Computed values

Mg₂WMo₅S₈ in P1 by r2SCAN+rVV10 -> K_0 99 GPa
Hf₅Sn₂B₈ in P6̄m2 by r²SCAN -> density 10.73 g/cm^3, formation energy ΔE_cp relative to the most competing phases 27 meV per atom, crystal binding energy relative to isolated atoms 6.74 eV/atom, electronic density of states at the Fermi level N(E_F) 0.18 per eV per atom
Sr₂HfTe₄ in Pbam by r2SCAN+rVV10 -> density 5.92 g/cm^3, crystal binding energy relative to isolated atoms 4.44 eV/atom
ScPt₅Ge in I4/mmm, (001) surface by r²SCAN -> surface energy 1.3 J/m^2
Hg₄Hf₅N₄ in P6̄m2 by r²SCAN -> atomic volume 16 Å^3/atom
realgar (As4S4) in P21/c by r2SCAN+rVV10 -> shear elastic modulus 8 GPa, modulus of elasticity in tension 20 GPa
Ba₃La₂Sb₃ in P6₃/mcm by r²SCAN -> largest atomic magnetic moment 0.37 μ_B, saturation magnetic polarisation J_s 0.00 T, magnitude of the spin polarisation of the Fermi-level density of states 0.00 %, energy of the lowest non-ferromagnetic order relative to the ferromagnetic state -6 meV per magnetic atom
MgPtCdGa in P-3m1, (10-10) surface by r²SCAN -> E_vac − E_F 3.9 eV